{"compound": "LiPtSb2", "space_group": "P-3m1", "method": "r²SCAN", "density [g/cm³]": 8.59, "energy above competing phases [meV/atom]": 32, "cohesive energy [eV/atom]": 3.67, "states at Fermi level [per eV per atom]": 0.28}
{"compound": "Ta55Sb8Se10", "space_group": "C2, no. 5", "method": "r²SCAN", "density [g/cm³]": 13.85, "energy above competing phases [meV/atom]": 128, "cohesive energy [eV/atom]": 6.80, "states at Fermi level [per eV per atom]": 0.54}
{"compound": "KC2As", "space_group": "Cmcm", "method": "r²SCAN", "density [g/cm³]": 2.81, "energy above competing phases [meV/atom]": 24, "cohesive energy [eV/atom]": 5.01, "states at Fermi level [per eV per atom]": 0.20}
{"compound": "ScZr4ZnSb2", "space_group": "I4/mcm, no. 140", "method": "r²SCAN+rVV10", "density [g/cm³]": 7.07, "energy above competing phases [meV/atom]": 18, "cohesive energy [eV/atom]": 5.12, "states at Fermi level [per eV per atom]": 0.64}
{"compound": "Ag23SbBAs7S32", "space_group": "Cm, no. 8", "method": "r²SCANh", "density [g/cm³]": 4.77, "energy above competing phases [meV/atom]": 21}
{"compound": "CsZn4Al5Te12", "space_group": "P1", "method": "r²SCAN+rVV10", "density [g/cm³]": 4.94, "energy above competing phases [meV/atom]": -11, "cohesive energy [eV/atom]": 3.20}
{"compound": "CuZn2NiS4", "space_group": "I-42m", "method": "r²SCAN", "density [g/cm³]": 4.31, "energy above competing phases [meV/atom]": 65, "cohesive energy [eV/atom]": 3.54}
{"compound": "Ti14W4B4C17", "space_group": "R-3m, no. 166", "method": "r²SCAN", "density [g/cm³]": 7.14, "energy above competing phases [meV/atom]": 85, "cohesive energy [eV/atom]": 7.20, "states at Fermi level [per eV per atom]": 0.13}
{"compound": "SrScIr", "space_group": "P4/nmm", "method": "r²SCAN", "density [g/cm³]": 7.03, "energy above competing phases [meV/atom]": 104, "cohesive energy [eV/atom]": 4.96, "states at Fermi level [per eV per atom]": 0.42}
{"compound": "K2PbSi3O9", "space_group": "P63/m, no. 176", "method": "r²SCAN", "density [g/cm³]": 3.99, "energy above competing phases [meV/atom]": 16, "cohesive energy [eV/atom]": 5.42}
{"compound": "NiPtP4", "space_group": "P-1, no. 2", "method": "r²SCAN+D4", "density [g/cm³]": 6.70, "energy above competing phases [meV/atom]": 82}
{"compound": "claudetite II (As2O3)", "system": "spin-restricted", "method": "r²SCAN", "density [g/cm³]": 4.03, "cohesive energy [eV/atom]": 4.12, "observed": "As2O3 (monoclinic (claudetite II), P21/c): density 4020 kg/m³; As2O3 (claudetite, P21/c): cohesive energy 4.1007 eV per atom (0 K)"}
{"compound": "NaWSiBP4", "space_group": "R3m, no. 160", "method": "r²SCAN", "density [g/cm³]": 4.67, "energy above competing phases [meV/atom]": 91, "cohesive energy [eV/atom]": 4.55}
{"compound": "KAg2Au3", "space_group": "Cmmm, no. 65", "method": "LDA", "density [g/cm³]": 11.67, "states at Fermi level [per eV per atom]": 0.22}
{"compound": "Sr5EuYAl(BO3)6", "space_group": "P1, no. 1", "method": "r²SCAN", "density [g/cm³]": 4.54, "energy above competing phases [meV/atom]": 1, "cohesive energy [eV/atom]": 6.49}
{"compound": "Sc3Ti4WRu4Os4", "space_group": "Fm-3m, no. 225", "method": "r²SCAN", "density [g/cm³]": 11.47, "cohesive energy [eV/atom]": 6.67, "states at Fermi level [per eV per atom]": 0.207}